Simulation summary

Calculations on an extra Al atom in amorphous TiO2 (charge +3, Fermi level at mid-gap, mean over cells' lowest sites) with DD-PBE0 on r2SCAN geometries (remark: not checked against measurements; a learned potential made the glass) yield an insertion energy relative to an isolated Al atom of -10.19 eV.
With HSE06+rVV10 on r2SCAN+rVV10 geometries, we obtain for one Cr atom on suspended single-layer 1H-MoTe2 with one O substituting for Te on the upper side (remark: the same calculation in r2SCAN+rVV10 missed its lab check) an E_ads at the most favorable site, referenced to the isolated atom, positive for binding of 1.79 eV, a saddle-point energy for passing through, measured from the free-atom limit of -0.08 eV, a relative energy of the deepest site (zero: adatom on pristine sheet) of -0.68 eV and an energy of the penetration transition state referenced to the adatom on the pristine sheet of 1.02 eV.
With HSE06 ΔSCF on r2SCAN+rVV10 geometries, we obtain for a Zr atom (in C9H24N3Zr; bonded to 3 N, and to 2 O of the surface) of the adsorbed product of the step O-H* + Zr(NEtMe)4 → O-Zr(NEtMe)3* + HNEtMe on (101) surface of α-cristobalite SiO2 with a single-silanol density of 4.9 nm⁻² (coverage 0.61 per nm²) (remark: not checked against measurements; the product may have lower forms; less sure for a transition metal in a compound) a core-level Zr 3d5/2 binding-energy shift (relative to Zr bonded to 4 N in gaseous Zr(NEtMe)4) of 0.90 eV.
With r2SCAN-D4//PBE0-D3(BJ), we obtain for the gas-phase reaction Sn(NMe2)(OH)3 → Sn(NMe2)(OH)2 + OH (remark: not checked against measurements) a bond dissociation enthalpy (BDE) at 298 K of 321.7 kJ/mol.
With r2SCAN+rVV10, we obtain for a free-standing (111) film of 2 cation layers cut from cubic (Fm-3m) HfO2 (bare) (remark: not checked against measurements) an effective coordination number in cation layer 1 from the surface, averaged over both faces of 6.9.
With r2SCAN, we obtain for an O atom (bonded to 1 In, 1 Ga and 2 Zn; 3.79 Å from the defect) at an O vacancy (charge +2; the missing O was bonded to 1 Ga and 2 Zn; nearest metals Zn at 2.3 Å, Ga at 2.3 Å, Ga at 3.0 Å, Zn at 3.2 Å and Ga at 3.8 Å) in amorphous InGaZnO4 of low density (5.53 g/cm³) (remark: not checked against measurements; a learned potential made the glass; includes a lasting rearrangement of the glass; without the cell's charged background, about 0.2 eV higher per unit of positive charge; with the core hole its sign may differ) a ΔE_B(O 1s, initial state) with respect to the pristine-film O average of 0.14 eV and an O 1s binding energy shift in the initial-state approximation, relative to the same atom without the defect of 0.13 eV.
Calculations on SnO2 (P42/mnm) with P on 4.17% of the Sn sites (1.1×10²¹ cm⁻³) (periodic array of neutral dopants, at the undoped r2SCAN lattice, no spin-orbit coupling) with r2SCAN (remark: the same calculation in HSE06 missed its lab check) yield a calculated change in E_g with doping (host-like valence edge to host-like conduction edge) of -0.332 eV.
With PBEsol ΔSCF on r2SCAN+rVV10 geometries, we obtain for a C atom (bonded to 2 H and 2 C; one of 2 alike) of intact adsorbed BuOH on clean Ru(0001) (coverage 0.99 per nm²) (remark: its lab check passed, but had no case like this) a C 1s core-level binding energy relative to E_F (calibrated against one experimental peak) of 284.52 eV.